According to r2SCAN+rVV10, triclinic C$_{10}$H$_{12}$F$_6$NO$_2$P in P$\bar{1}$ has a hole mass (at 7° from c) of 6.3 m_e and a hole mass (at 10° from the normal to the bc plane) of 12 m_e.
At the r2SCAN+rVV10 level, Ti2PS10 in P21212 shows a hole mass (along b) of 3.5 m_e, a hole mass (along c) of 4.5 m_e and a hole mass (along a) of 17 m_e.
According to r2SCAN+rVV10, monoclinic Cs$_2$GeH$_4$ in P2$_1$/m has a hole mass (along b) of 5.6 m_e, a hole mass (normal to the ab plane) of 12 m_e and a hole mass (along a) of 25 m_e.
At the r2SCAN level, Na2SrCeF8 in I-4m2 shows a hole mass (in the ab plane) of 4.7 m_e and a hole mass (along c) of 3.9 m_e.
According to r2SCAN+rVV10, orthorhombic CsAg$_2$Br$_2$Cl in Cmcm has a hole mass (along b) of 3.8 m_e, a hole mass (along a) of 3.9 m_e and a hole mass (along c) of 6.9 m_e.
At the r2SCAN+rVV10 level, monoclinic K$_2$SiS$_4$ in C2/m shows a hole mass (along b) of 0.52 m_e, a hole mass (along c) of 4.3 m_e and a hole mass (normal to the bc plane) of 32 m_e.
At the r2SCAN level, tetragonal SrVH$_2$O in I4/mcm shows a hole mass (in the ab plane) of 13 m_e and a hole mass (along c) of 3.9 m_e.
According to r2SCAN+rVV10, orthorhombic ScPoBr in Pmmn has a hole mass (along a) of 0.15 m_e, a hole mass (along b) of 0.37 m_e and a hole mass (along c) of 11 m_e.
At the r2SCAN+rVV10 level, monoclinic Bi(HF)(BF$_4$)$_2$F in P2$_1$/m shows a hole mass (at 19° from the normal to the bc plane) of 4.0 m_e, a hole mass (along b) of 5.1 m_e and a hole mass (at 19° from c) of 13 m_e.
According to r2SCAN, monoclinic RbAgYF$_5$ in C2/c has a hole mass (along b) of 13 m_e, a hole mass (at 16° from [101]) of 14 m_e and a hole mass (at 7° from [10−1]) of 38 m_e.
According to r2SCAN+rVV10, triclinic (C$_6$H$_{12}$N$_{10}$)Cl$_2$ in P$\bar{1}$ has a hole mass (along a) of 4.6 m_e and a hole mass (at 6° from [01−1]) of 38 m_e.
According to r2SCAN+rVV10, Hg3HfTe2F6 in P-3m1 has a hole mass (in the ab plane) of 2.4 m_e and a hole mass (along c) of 0.76 m_e.
At the r2SCAN level, tetragonal Ba$_3$Er$_2$O$_5$Cl$_2$ in I4/mmm shows a hole mass (in the ab plane) of 1.0 m_e.
At the r2SCAN+rVV10 level, monoclinic K$_2$DyBiSe$_4$ in P2/m shows a hole mass (at 2° from a) of 0.50 m_e, a hole mass (along b) of 2.2 m_e and a hole mass (at 2° from the normal to the ab plane) of 7.8 m_e.
At the r2SCAN+U level, tavorite iron(III) sulfate fluoride in C2/c shows a hole mass (at 25° from c) of 3.6 m_e, a hole mass (along b) of 12 m_e and a hole mass (at 25° from the normal to the bc plane) of 20 m_e.
According to r2SCAN, orthorhombic Li$_2$AcReN$_4$ in Pmn2$_1$ has a hole mass (along a) of 0.94 m_e, a hole mass (along b) of 1.1 m_e and a hole mass (along c) of 6.2 m_e.
According to r2SCAN, Ba2TiO3(TeO3) in R3 has a hole mass (in the ab plane) of 0.91 m_e and a hole mass (along c) of 0.86 m_e.
At the r2SCAN+U level, monoclinic Sr$_3$ZrV$_2$O$_9$ in C2 shows a hole mass (along c) of 3.1 m_e, a hole mass (along b) of 3.4 m_e and a hole mass (normal to the bc plane) of 5.2 m_e.
According to r2SCAN+rVV10, BaTe3 in P-421m has a hole mass (in the ab plane) of 1.2 m_e and a hole mass (along c) of 1.6 m_e.
At the r2SCAN+rVV10 level, Sr2I3Cl in C2/m shows a hole mass (at 6° from the normal to the bc plane) of 1.4 m_e, a hole mass (along b) of 2.0 m_e and a hole mass (at 6° from c) of 10 m_e.
According to r2SCAN+rVV10, triclinic C$_{16}$H$_{10}$F$_4$I$_2$N$_6$O$_2$ in P$\bar{1}$ has a hole mass (at 4° from a) of 1.6 m_e and a hole mass (at 6° from the normal to the ac plane) of 7.2 m_e.
At the r2SCAN+rVV10 level, rhombohedral K$_3$Y$_3$TiS$_8$ in R$\bar{3}$m shows a hole mass (in the ab plane) of 0.59 m_e and a hole mass (along c) of 9.2 m_e.
At the r2SCAN+rVV10 level, monoclinic Rb$_4$AuHCl$_2$ in P2/m shows a hole mass (along b) of 4.1 m_e and a hole mass (at 10° from c) of 30 m_e.
At the r2SCAN level, orthorhombic K$_2$YbMoO$_4$(PO$_4$) in Ibca shows a hole mass (along b) of 9.2 m_e and a hole mass (along a) of 16 m_e.